Simulation summary

formula & symmetry & method & remark & result \\
\hline
CsPbYI$_{6}$ & P312 & r²SCAN + SOC & - & spin splitting ΔE$_{VB}$ 110 meV; conduction-electron spin splitting 350 meV \\
Ni$_{2}$AlGe$_{3}$ & C222$_{1}$ & r²SCAN & - & formation energy -0.3 eV per atom \\
NiCuAuZn & Pmmm & r²SCAN & - & volume per atom 13 Å3/atom \\
Y$_{3}$FeAlS$_{7}$ & P6$_{3}$ & r²SCAN & - & formation energy -1.9 eV per atom \\
HfVN & P4/nmm & r²SCAN & - & volume per atom 12 Å3/atom \\
Mo$_{2}$Ni$_{3}$Ir$_{4}$ & C2/m & r²SCAN & - & modulus of the Ni atomic spin moment with SO coupling 0.00 μ_B; net spin moment with SOC 0.00 μB per formula unit \\
RbKPdSe$_{2}$ & Imm2 & r²SCAN+rVV10 & - & Se 4p orbital occupancy per atom 4.9; band center ε_4p − E$_{VBM}$ of occupied Se states -2.06 eV \\
Cs$_{3}$RbTc$_{2}$O$_{8}$ & C2/m & r²SCAN & - & Tc local moment 0.41 μ_B \\
Ca$_{3}$ZnIn$_{2}$ & Cmmm & r²SCAN & - & electronic density of states at the Fermi level N(E$_{F}$) 0.51 per eV per atom \\
BaNi8As4 & I4/m & r²SCAN & - & R(450 nm) 48 %; R(550 nm) 51 %; R(633 nm) 52 %; R(650 nm) 53 % \\
SrVSi$_{2}$O$_{6}$ & C2/c & r²SCAN+U & - & Bader partial charge averaged over Sr sites 1.65 e; Bader partial charge averaged over V sites 1.56 e; Bader partial charge averaged over Si sites 3.31 e; Bader partial charge averaged over O sites -1.64 e \\
C$_{15}$H$_{14}$BrMnN$_{2}$O$_{3}$S & P$\bar{1}$ & HSE06 & - & calculated electronic band gap 3.7 eV \\
YRh$_{7}$ & Fm$\bar{3}$m & r²SCAN & - & ε″ (interband, 3 eV) 12; ε″ (interband, 5 eV) 9.0 \\
MgNi6As4 & P-6m2 & r²SCAN & - & unscreened plasma energy of the conduction electrons 3.56 eV; lowest principal unscreened plasma frequency 3.17 eV; first (lowest) plasmon energy 19.14 eV; localized surface plasmon resonance quality factor −ε$_{1}$/ε$_{2}$ at 633 nm 0.02; solar absorptance of an opaque sample 43 %; fraction of daylight transmitted by a 10-nm-thick film 33 % \\
TiRhGe & P-62m & r²SCAN & - & mean Bader atomic volume of titanium 10.5 Å³; mean Bader atomic volume of rhodium 18.3 Å³; mean Bader atomic volume of germanium 16.4 Å³ \\
Np$_{2}$C$_{3}$ & I$\bar{4}$3d & r²SCAN & - & mean Bader atomic volume of neptunium 18.4 Å³; mean Bader atomic volume of carbon 11.0 Å³ \\
BaAg$_{2}$SiTe$_{2}$Se$_{2}$ & C2 & r²SCAN+rVV10 shifted to the HSE06 gap & - & calculated E$_{onset}$ − E$_{g}$ 1.33 eV; direct absorption onset at α = 10 μm⁻¹ 2.78 eV; direct contribution to the absorption coefficient at 589 nm 1.0 per μm; ideal solar cell efficiency for a 0.5 μm thick absorber with direct absorption only 9.5 % \\
BaZn$_{2}$Ti$_{2}$O$_{7}$ & Imm2 & r²SCAN & - & mean Bader atomic volume of barium 22.3 Å³; mean Bader atomic volume of zinc 9.7 Å³; mean Bader atomic volume of titanium 7.4 Å³; mean Bader atomic volume of oxygen 13.6 Å³ \\
La$_{2}$Co$_{3}$ & Fdd2 & r²SCAN & - & electronic density of states at the Fermi level N(E$_{F}$) 0.46 per eV per atom \\
monoclinic BaBiO3 & C2/m & GW (G₀W₀@HSE06) & - & calculated electronic band gap 1.1 eV \\
BaNiScS$_{3}$ & P$\bar{1}$ & r²SCAN & - & V$_{zz}$(Ba) -8.05 ×10²¹ V/m²; η of the EFG at Ba 0.15; absolute value of eQV_zz/h at the barium nucleus 45.9 MHz; highest Ba NQR frequency 23.0 MHz; V$_{zz}$(Ni) 5.28 ×10²¹ V/m²; η of the EFG at Ni 0.34 \\
IrSbS$_{4}$ & C2/m & r²SCAN+rVV10 & - & electron band mass 0.60 mₑ \\
SrWNiP$_{2}$ & I$\bar{4}$m2 & r²SCAN & - & V$_{zz}$(Ni) 1.64 ×10²¹ V/m²; η of the EFG at Ni 0.00; absolute value of eQV_zz/h at the nickel nucleus 6.43 MHz; highest Ni NQR frequency 3.22 MHz; V$_{zz}$(P) 4.44 ×10²¹ V/m²; η of the EFG at P 0.32 \\
RbNd$_{2}$CuS$_{4}$ & Cmcm & HSE06 & 4f levels left out & calculated min. direct gap 1.90 eV \\